DFT results

## CH3C(CH2)NH2 adsorbed on Ni-terminated δ-Ni2Si(100) (axes b < a < c)
r2SCAN+rVV10//rev-vdW-DF2 results
remark: the same calculation in rev-vdW-DF2 missed its lab check
ΔE_ads (negative for stable adsorption): -2.13 eV
E_form (ref. CH4(g), NH3(g), H2(g)): 1.51 eV

## TaF5 adsorbed on bare Ru(0001), coverage 0.99 per nm², intact
vdW-DF2 results
remark: the same calculation in r2SCAN+rVV10 missed its lab check; counts from the monomer, though the vapour can be largely dimers
binding energy to the surface (negative if bound): -0.67 eV

## CH3C(NH)NH2 adsorbed on the Co (0001) facet
rev-vdW-DF2 results
remark: this method missed its lab check
ΔE_ads (negative for stable adsorption): -1.53 eV
E_form (ref. CH4(g), NH3(g), H2(g)): 1.27 eV

## PH3 on the clean Ti-terminated TiN(111) surface, molecularly adsorbed at 1.08 per nm²
rev-vdW-DF2 results
remark: the same calculation in r2SCAN+rVV10 missed its lab check; at best metastable, as a reacted form is lower in r2SCAN+rVV10
binding energy to the surface (negative if bound): -1.45 eV

## SiMe3Cl adsorbed on hydroxylated monoclinic HfO2(-111), with 2.3 terminal OH, 2.3 bridging OH and 2.3 H2O per nm², coverage 0.76 per nm², intact
ωB97M-V//r2SCAN+rVV10 results
remark: not checked against measurements
binding energy to the surface (negative if bound): -0.70 eV

## 1,3-dimethylimidazol-2-ylidene adsorbed on hydroxylated monoclinic ZrO2(-111), with 4.5 bridging OH per nm², coverage 0.75 per nm², intact
ωB97M-V//r2SCAN+rVV10 results
remark: not checked against measurements; a bond of the surface opens
binding energy to the surface (negative if bound): -1.56 eV

## atomic iodine adsorbed on NiAl(110) exposing both Al and Ni atoms
RPBE//rev-vdW-DF2 results
remark: the same calculation in rev-vdW-DF2 missed its lab check
ΔE_ads (negative for stable adsorption): -2.14 eV
formation energy ΔE_f with respect to gaseous HI and H2: -1.11 eV

## SiF2I2 adsorbed on Si-terminated tetragonal WSi2(112)
optB88-vdW//rev-vdW-DF2 results
remark: the same calculation in rev-vdW-DF2 missed its lab check
ΔE_ads (negative for stable adsorption): -0.66 eV
reaction energy of formation from gaseous HF, SiH4, HI and H2: -4.56 eV

## EtI adsorbed on bare α-MoO3(010), coverage 0.77 per nm², intact
r2SCAN+rVV10 results
remark: not checked against measurements
binding energy to the surface (negative if bound): -0.37 eV

## SiBr3CH3 on the Si-terminated (10-12) surface of NbSi2
optB88-vdW//rev-vdW-DF2 results
remark: the same calculation in rev-vdW-DF2 missed its lab check
ΔE_ads (negative for stable adsorption): -0.56 eV
reaction energy of formation from gaseous CH4, SiH4, HBr and H2: -2.88 eV

## O3 adsorbed on Rh(111) precovered with 4.0 Cl per nm², 1.01 nm² cell
rev-vdW-DF2 results
remark: this method missed its lab check on clean surfaces; an adsorbed state may be short-lived; it may split as it lands
ΔE_ads (negative for stable adsorption): -2.48 eV

## SiH2(NEt2)2 adsorbed on dried amorphous SiO2, with strained, exposed Si and 1.4 free OH per nm², molecularly adsorbed at 0.69 per nm²
rev-vdW-DF2//r2SCAN+rVV10 results
remark: the same calculation in r2SCAN+rVV10 missed its lab check; one small patch, and a learned potential made the glass; the surface is metastable, as it has a lower form; at best metastable, as a reacted form is lower in r2SCAN+rVV10
binding energy to the surface (negative if bound): -1.66 eV

## Cr(CO)6 adsorbed on the bare (110) facet of W, molecularly adsorbed at 0.88 per nm²
rev-vdW-DF2 results
remark: the same calculation in r2SCAN+rVV10 missed its lab check; at best metastable, as a reacted form is lower in r2SCAN+rVV10
binding energy to the surface (negative if bound): -4.48 eV

## Al(N(CH3)2)(CH3)2 fragment on the aluminum-terminated Al3Ti(110) surface
optB88-vdW//rev-vdW-DF2 results
remark: the same calculation in rev-vdW-DF2 missed its lab check; some starts fell apart, so it may be short-lived
ΔE_ads (negative for stable adsorption): -1.68 eV
formation energy relative to Al(s), CH4(g), NH3(g) and H2(g): 0.92 eV

## CO on a β-Si3N4(0001) substrate with NH2 and NH areal densities of 6.0 and 6.0 nm⁻², respectively, molecularly adsorbed at 0.67 per nm²
RPBE-D3//r2SCAN+rVV10 results
remark: not checked against measurements; at best metastable, as a reacted form is lower in r2SCAN+rVV10
binding energy to the surface (negative if bound): -0.17 eV

## SiH2(NHtBu)2 adsorbed on Si(100)-(2×1), with one H on each dimer atom, coverage 0.42 per nm², intact
r2SCAN+rVV10 results
remark: not checked against measurements
binding energy to the surface (negative if bound): -0.50 eV